Calculations on Ni_B in silver metaborate in Cc with r²SCAN, against HSE06's band edges yield an acceptor ionization energy of 0.80 eV, an ionization energy of the deepest defect level, measured from the nearer band edge of 0.80 eV, a defect PL peak position of 1.32 eV and a classical capture barrier of 0.68 eV.
With r²SCAN, against HSE06's band edges, we obtain for Na on Ba's site in BaTi4(PO4)6 in R-3 an acceptor ionization energy of 1.01 eV, an ionization energy of the deepest defect level, measured from the nearer band edge of 1.01 eV, a defect PL peak position of 2.42 eV and a classical capture barrier of 1.21 eV.
With a hydrogen-like model (on r²SCAN+rVV10's band mass), we obtain for Nb on W's site in 2H-WSe2 in P63/mmc (remark: a hydrogen-like estimate) an acceptor ionization energy of 0.09 eV and an ionization energy of the deepest defect level, measured from the nearer band edge of 0.09 eV.
Calculations on Li_Mg in MgB9N in R-3m with r²SCAN, against HSE06's band edges yield an acceptor ionization energy of 0.09 eV and an ionization energy of the deepest defect level, measured from the nearer band edge of 0.09 eV.
With r²SCAN+rVV10, against HSE06's band edges, we obtain for Cu_Mg in Sn2BeMgAs4 in I-4 an acceptor ionization energy of 0.36 eV and an ionization energy of the deepest defect level, measured from the nearer band edge of 0.36 eV.
With r²SCAN+rVV10, against HSE06's band edges, we obtain for Co_Ga in Ga2InAs3 in Cc an acceptor ionization energy of 0.16 eV and an ionization energy of the deepest defect level, measured from the nearer band edge of 0.16 eV.
With r²SCAN, against HSE06's band edges, we obtain for F_i in Al22Mg7O40 in Cm an acceptor ionization energy of 1.34 eV and an ionization energy of the deepest defect level, measured from the nearer band edge of 1.34 eV.
With r²SCAN+rVV10, against HSE06's band edges, we obtain for Co on In's site in InAl2As3 in Cc an acceptor ionization energy of 0.19 eV and an ionization energy of the deepest defect level, measured from the nearer band edge of 0.19 eV.
Calculations on vanadium on the Ga site in SnGa4Sb2Se in I-42m with r²SCAN+rVV10, against HSE06's band edges yield an acceptor ionization energy of 0.53 eV and an ionization energy of the deepest defect level, measured from the nearer band edge of 0.14 eV.
With r²SCAN, against HSE06's band edges, we obtain for Lu_Zr in zirconium oxide in Pca21 an acceptor ionization energy of 0.79 eV and an ionization energy of the deepest defect level, measured from the nearer band edge of 0.79 eV.
Calculations on Au_Zn in ordered ZnTe0.5Se0.5 in P-4m2 with r²SCAN+rVV10, against HSE06's band edges yield an acceptor ionization energy of 0.76 eV and an ionization energy of the deepest defect level, measured from the nearer band edge of 0.76 eV.
Calculations on V_Cu in Cu2BaSe2 in Pnma with a hydrogen-like model (on r²SCAN's band mass) (remark: a hydrogen-like estimate) yield an acceptor ionization energy of 0.03 eV and an ionization energy of the deepest defect level, measured from the nearer band edge of 0.03 eV.
Calculations on Ga_Ge in beta-germanium(IV) sulfide in P21/c with r²SCAN+rVV10, against HSE06's band edges yield an acceptor ionization energy of 0.98 eV, an ionization energy of the deepest defect level, measured from the nearer band edge of 0.98 eV, a defect PL peak position of 2.07 eV and a classical capture barrier of 2.59 eV.
With a hydrogen-like model (on r²SCAN+rVV10's band mass), we obtain for F_i in As2Te2Se in R-3m (remark: a hydrogen-like estimate) an acceptor ionization energy of 0.00 eV and an ionization energy of the deepest defect level, measured from the nearer band edge of 0.00 eV.
Calculations on P_O in cuprite dicopper oxide with r²SCAN, against HSE06's band edges yield an acceptor ionization energy of 1.18 eV and an ionization energy of the deepest defect level, measured from the nearer band edge of 0.85 eV.
Calculations on S_i in ordered Sb2Se1.5S1.5 in Pmc21 with r²SCAN+rVV10, against HSE06's band edges yield an acceptor ionization energy of 0.94 eV and an ionization energy of the deepest defect level, measured from the nearer band edge of 0.55 eV.
Calculations on Co_Al in Al2GeTe in I-42d with r²SCAN, against HSE06's band edges yield an acceptor ionization energy of 0.68 eV and an ionization energy of the deepest defect level, measured from the nearer band edge of 0.68 eV.
Calculations on Nd_Zr in SnZrO4 in Cmmm with r²SCAN, against HSE06's band edges yield an acceptor ionization energy of 0.68 eV and an ionization energy of the deepest defect level, measured from the nearer band edge of 0.68 eV.
Calculations on Ag_Mg in B8 magnesium telluride with r²SCAN+rVV10, against HSE06's band edges yield an acceptor ionization energy of 0.24 eV and an ionization energy of the deepest defect level, measured from the nearer band edge of 0.24 eV.
With r²SCAN, against HSE06's band edges, we obtain for O_i in keutschite (Cu2AgAsS4) an acceptor ionization energy of 1.10 eV and an ionization energy of the deepest defect level, measured from the nearer band edge of 0.38 eV.
With a hydrogen-like model (on r²SCAN's band mass), we obtain for F_i in ordered Sn0.5Ge0.25Si0.25 in I-42d (remark: a hydrogen-like estimate) an acceptor ionization energy of 0.02 eV and an ionization energy of the deepest defect level, measured from the nearer band edge of 0.02 eV.
Calculations on Si_P in AlZnPS in R3m with r²SCAN, against HSE06's band edges yield an acceptor ionization energy of 1.11 eV and an ionization energy of the deepest defect level, measured from the nearer band edge of 1.11 eV.
Calculations on Bi_Te in BeCd4Te5 in I-4 with r²SCAN+rVV10, against HSE06's band edges yield an acceptor ionization energy of 0.74 eV and an ionization energy of the deepest defect level, measured from the nearer band edge of 0.74 eV.
With r²SCAN, against HSE06's band edges, we obtain for Rb on Mg's site in MgZn3Se4 in I-42m an acceptor ionization energy of 0.99 eV and an ionization energy of the deepest defect level, measured from the nearer band edge of 0.99 eV.
With r²SCAN, against HSE06's band edges, we obtain for Ag on Be's site in BeTe in F-43m an acceptor ionization energy of 0.37 eV and an ionization energy of the deepest defect level, measured from the nearer band edge of 0.37 eV.
With r²SCAN, against HSE06's band edges, we obtain for V on Si's site in open-framework Si (Si24) in Cmcm an acceptor ionization energy of 0.34 eV and an ionization energy of the deepest defect level, measured from the nearer band edge of 0.34 eV.
Calculations on Mn_Ti in V2TiO7 in Pa-3 with r²SCAN, against HSE06's band edges yield an acceptor ionization energy of 2.67 eV, a defect PL peak position of 1.86 eV and a classical capture barrier of 1.06 eV.
With r²SCAN, against HSE06's band edges, we obtain for Mg_Bi in Bi2Ge3O9 in P63/m an acceptor ionization energy of 0.88 eV and an ionization energy of the deepest defect level, measured from the nearer band edge of 0.88 eV.
With a hydrogen-like model (on r²SCAN+rVV10's band mass), we obtain for Mg_As in BiAsTe3 in P21/m (remark: a hydrogen-like estimate) an acceptor ionization energy of 0.00 eV and an ionization energy of the deepest defect level, measured from the nearer band edge of 0.00 eV.
Calculations on Na_Mg in ordered Mg0.5Cd0.5GeP2 in I-4 with r²SCAN, against HSE06's band edges yield an acceptor ionization energy of 0.28 eV and an ionization energy of the deepest defect level, measured from the nearer band edge of 0.28 eV.
With r²SCAN+rVV10, against HSE06's band edges, we obtain for As_Te in ordered Mg0.25Cd0.75Te in P-43m an acceptor ionization energy of 0.41 eV, an ionization energy of the deepest defect level, measured from the nearer band edge of 0.41 eV, a defect PL peak position of 1.25 eV and a classical capture barrier of 1.17 eV.
With r²SCAN, against HSE06's band edges, we obtain for Rb_Sr in S12A7 in I-4 an acceptor ionization energy of 1.28 eV, an ionization energy of the deepest defect level, measured from the nearer band edge of 1.28 eV, a defect PL peak position of 0.24 eV and a classical capture barrier of 0.01 eV.